| formula | symmetry | method | mean atomic volume [Å³/atom] |
|---|---|---|---|
| PbGe | Imm2 | DFT-PBEsol | 31.2 |